β-Ga2O3 in C2/m, Zr on Ga's site next to interstitial O, charge -1, on the Ga site with 6 O at 1.94 to 2.07 Å
functional: r2SCAN
remark: such values missed their lab check, which had only other elements
initial-state Ga 2p binding-energy shift from the perfect crystal (mean over 2 atoms 2.3 Å from the defect's centre): -0.93 eV
initial-state Ga 2p binding-energy shift from the perfect crystal (one atom 2.9 Å from the defect's centre): -0.19 eV
initial-state Ga 2p binding-energy shift from the perfect crystal (one atom 3.5 Å from the defect's centre): -0.58 eV
initial-state Ga 2p binding-energy shift from the perfect crystal (one atom 3.9 Å from the defect's centre): -0.28 eV

interstitial O atom in the vicinity of the a-SiO2/a-InGaZnO4 interface, 5.1 Å from interface 1 on the amorphous InGaZnO4 side, 1 O neighbours at q = +2, 1 Ga, 1 In and 1 Zn neighbours at q = 0
functional: HISS
remark: one site in one model; shallow levels aren't counted; includes a wider rearrangement of the stack; the defect moves or rebonds away from this site; its depth differs with its charge
stable charge with the Fermi level at the VBM of amorphous InGaZnO4: 2 e
stable charge with the Fermi level at the CBM of amorphous InGaZnO4: 0.00 e

hexagonal GeO2, P–Y defect pair (P_Ge–Y_Ge), charge +1, spin 1/2, about C1 symmetry, nucleus: O with 1 Ge at 1.71 Å and 1 Y at 2.06 Å, 2.87 Å from the atom with the most spin
functional: HSE06
remark: a lower, rearranged state exists
net p spin on the atom (in its PAW sphere): 0.039 electrons

gaseous Ge(SiMe3)Cl3, name: trichloro(trimethylsilyl)germane
functional: G0W0@ωB97X-D3(BJ)//ωB97X-D3(BJ)
remark: not checked against measurements
binding energy of occupied level 12 (counted from the highest, with levels of like energy grouped): 22.7 eV
binding energy of occupied level 13 (counted from the highest, with levels of like energy grouped): 23.7 eV
binding energy of occupied level 14 (counted from the highest, with levels of like energy grouped): 24.5 eV
binding energy of occupied level 15 (counted from the highest, with levels of like energy grouped): 25.7 eV

Rh_Mo defect 2.4 Å beneath the Si-terminated (110) surface of Mo3Si
functional: rev-vdW-DF2
height of Rh above the clean surface's top atoms: -2.43 Å
displacement of Rh from the lattice site: 0.07 Å
distance from Rh to the nearest Si: 2.44 Å
distance from Rh to the nearest Mo: 2.54 Å
Bader charge of Rh: -0.77 e
largest displacement of a host atom: 0.19 Å

aluminum nitride AlN, Al-site Pd, spin state with total moment 2 μB for defect charge +1 and 3 μB for defect charge 0
functional: HSE06
remark: such values missed their lab check
emission width at 0 K (electron capture at charge +1): 0.48 eV

a-GaZnO (Ga:Zn = 2:1), O atom (bonded to 2 Ga and 2 Zn; 2.78 Å from the defect) at interstitial H (charge -1; as H on metal; nearest metals Ga at 1.5 Å, Ga at 2.5 Å, Ga at 2.8 Å, Ga at 3.0 Å and Ga at 3.1 Å)
functional: LAK on r2SCAN geometries
remark: such values missed their lab check; a learned potential made the glass; usually not the lowest form at this charge
quadrupole coupling C_Q of ¹⁷O: -4.01 MHz

isolated Sb adatom at the B-type step (triangular microfacet) on Ag(111)
functional: RPBE
remark: the same calculation in r2SCAN+rVV10 missed its lab check on barriers
hopping barrier on the upper terrace: 0.034 eV
hopping barrier along the step's foot: 0.354 eV
barrier for descending the step by a hop, from its upper edge: 0.571 eV
Ehrlich-Schwoebel barrier by a hop (descent saddle less terrace saddle): 0.537 eV
barrier for descending the step by exchange, from its upper edge: 0.042 eV
Ehrlich-Schwoebel barrier by exchange (descent saddle less terrace saddle): 0.008 eV

CoCp2 adsorbed on Si(111), with one CH3 on each top Si atom, coverage 0.87 × 10¹⁴ cm⁻², molecular state
functional: r2SCAN+rVV10
deformation energy of the surface: 0.00 eV
deformation energy of the adsorbate: 0.00 eV
interaction energy of the deformed adsorbate and surface: -0.37 eV
nonlocal dispersion term of the adsorption energy: -0.30 eV

AlH3(N(CH3)3)(ads) on Pt(111)
functional: rev-vdW-DF2
zero-point energy change on adsorption: -0.07 eV
net Bader charge on the adsorbate: 0.12 e
work function change on adsorption (one adsorbate per 1.29 nm²): 0.56 eV
highest harmonic wavenumber of the adsorbate: 3058 cm-1

gas-phase ion-pair formation e⁻ + Hf(allyl)(NMe2)3 → Hf(allyl)(NMe2)2⁺ + NMe2⁻ + e⁻
functional: r2SCAN-D4//ωB97X-D3(BJ)
remark: not checked against measurements
thermochemical threshold energy at 0 K: 8.34 eV

gallium nitride GaN, Ga-site Nb, 1×10²⁰ defects per cm³ in the +1 charge state, 1 unpaired spin each, without phonon-carrier scattering, isotropic average
functional: r2SCAN + T-matrix and Boltzmann transport
remark: this method missed its lab check on dopants that give free carriers; the defect's scattering is probably a little low; leaves out scattering by the defect's spin or reorientation
lattice thermal conductivity at 300 K (with only the defect's force-constant change): 109 W/(m K)

the reaction CH3OH* → CH3* + OH* on Mo(321) precovered with 7.2 Cl per nm², 1.11 nm² cell
functional: harmonic transition-state theory on optB88-vdW//rev-vdW-DF2
remark: the same calculation in rev-vdW-DF2 missed its lab check on clean surfaces' barriers; any barrier to entering the layer is left out
log10 of the reaction probability per collision from the gas (300 °C, if the layer doesn't block it): -2.0

Cl loss from adsorbed SiH2Cl2 to give SiH2Cl* and Cl* on the Ni/Si termination of NiSi(111) after preadsorption of 1.7 CH2CHCH2/nm², in-plane cell area 1.16 nm²
functional: harmonic transition-state theory on rev-vdW-DF2
remark: this method missed its lab check on clean surfaces' barriers; the saddle is mainly another motion than the bond's breaking
log10 of the forward rate constant in s⁻¹ (200 °C): 11.0
log10 of the forward rate constant in s⁻¹ (300 °C): 11.1
log10 of the forward rate constant in s⁻¹ (400 °C): 11.1
log10 of the backward rate constant in s⁻¹ (300 °C, per site at unit coverages): -0.8

Si2CN4 in Aea2, interstitial Cr, with the pure elements as reservoirs
functional: HSE06
remark: a lower state may be missing; a hybrid suits this metal reservoir poorly; not checked against measurements
formation energy with Fermi level in mid gap: 1.83 eV
most stable charge with Fermi level in mid gap: 1 e
formation energy with Fermi level at valence band top (charge +2): -3.54 eV
formation energy with Fermi level at valence band top (charge +1): -1.06 eV
formation energy with Fermi level at valence band top (charge 0): 2.27 eV
formation energy with Fermi level at valence band top (charge -1): 6.46 eV

3C-SiC in F-43m, Mg on Si's site, net spin 3 μB at charge +1 and 2 μB at charge 0
functional: HISS + one-dimensional multiphonon theory with HSE06 coupling
remark: the carrier changes its orbital on the way; such values missed their lab check badly, and real capture can be far faster
direct multiphonon capture cross-section at 300 K (hole capture at charge 0): 3.8e-15 cm²

rhombohedral perovskite AlLaO3, La-site Rh
functional: r2SCAN
Bader charge of the Rh atom (defect charge +2): 1.64 e
Bader charge of the Rh atom (defect charge 0): 1.25 e
Bader charge of the Rh atom (defect charge -1): 0.95 e
Bader charge of the Rh atom (defect charge -2): 0.66 e
Bader charge of the Rh atom (defect charge -3): 0.20 e

amorphous In-Ga-Zn oxide (In:Ga:Zn = 2:3:1), In atom (bonded to 6 O; to 5 O without the defect; 3.12 Å from the defect) at interstitial H (charge -1; as a hydroxyl; nearest metals Ga at 2.3 Å, Zn at 2.5 Å, In at 2.6 Å, Ga at 3.1 Å and In at 3.1 Å)
functional: r2SCAN
remark: such values missed their lab check, which had only other elements; a learned potential made the glass; metals trap two of the electrons, and in HSE06 such forms are almost never as stable as charge +1; includes a lasting rearrangement of the glass; the sign means little, as η is near 1
quadrupole coupling C_Q of ¹¹⁵In: 183 MHz
field-gradient asymmetry η: 0.91

short-circuited Mo(110)/wurtzite Al0.67Sc0.33N(0001)/Mo(110) capacitor, 8 cation planes thick, ordered alloy with zigzag chains of the rarer cation, bcc Mo strained to fit the film, single domain, with Ga in place of all the outermost cations at its top interface, polarized toward the top interface, planes counted from the interface that the polarization points away from
functional: r2SCAN+rVV10
remark: not checked against measurements
out-of-plane polar cation-anion offset in cation plane 1: 0.56 Å
out-of-plane polar cation-anion offset in cation plane 2: 0.53 Å
out-of-plane polar cation-anion offset in cation plane 3: 0.53 Å
out-of-plane polar cation-anion offset in cation plane 4: 0.54 Å
out-of-plane polar cation-anion offset in cation plane 5: 0.53 Å
out-of-plane polar cation-anion offset in cation plane 6: 0.52 Å

single Sn atom on freestanding monolayer 1H-MoTe2 with a V_Mo defect, as adsorbed
functional: r2SCAN+rVV10
Bader charge of Sn: 0.56 e
Hirshfeld moment of Sn: 0.00 μB
net spin moment: 0.0 μB
shortest Sn-Te distance: 2.82 Å

bare, unpassivated (-111) surface of the monoclinic polymorph of HfO2, Si atom (bonded to H and 3 N, and to O of the surface) of intact adsorbed SiH(NMe2)3, surface concentration Γ = 0.76 nm⁻²
functional: HSE06 ΔSCF on r2SCAN+rVV10 geometries
remark: not checked against measurements
core-level Si 2p3/2 binding-energy shift (relative to Si bonded to H and 3 N in gaseous SiH(NMe2)3): 0.84 eV

clean CoSi2(111) surface with Si–Co–Si trilayer termination, Br atom (bonded to Ti, and to Si and Co of the surface; one of 2 alike) of intact adsorbed TiBr4, surface concentration Γ = 0.91 nm⁻²
functional: r2SCAN on r2SCAN+rVV10 geometries
remark: partly dissociated, with a bond stretched by over 18%; at best metastable, as a reacted form is lower
Bader charge of Br (ground state): -0.52 e
Bader charge of Br (with the core hole, counting its charge): -0.03 e
adsorbate's gain of Bader electrons with the core hole (which overstates the charge transfer): 0.61
range of the initial-state Br 3d5/2 shifts over the like atoms (highest less lowest): 0.05 eV

Pd-Al compound Pd2Al3 in P-3m1, free-standing 0.63 nm thick (11-20) film, conduction along [1-100] at 300 K, 3 atomic planes thick
functional: r2SCAN
remark: not checked against measurements
ballistic conductance per width: 5.60 G₀/nm
ballistic conductance per cross-sectional area: 0.686 ×10¹⁵ S/m²
ratio to the bulk's ballistic conductance per area: 1.25
ratio to the bulk's conductivity (at the same constant relaxation time): 0.835

R3m InGaZnO4 with Br substituted for 1.56% of the O atoms (7.7×10²⁰ cm⁻³), layered host with Ga and Zn in separate planes, neutral periodic dopants, site surrounded by 1 Ga and 3 Zn, undoped r2SCAN lattice kept, no SOC
functional: r2SCAN
remark: the same calculation in HSE06 missed its lab check
rise of the absorption edge (undoped host with as many electrons in rigid bands): 1.005 eV
optical effective mass (undoped host with as many electrons in rigid bands): 0.391 m_e
unscreened plasma energy (undoped host with as many electrons in rigid bands): 1.64 eV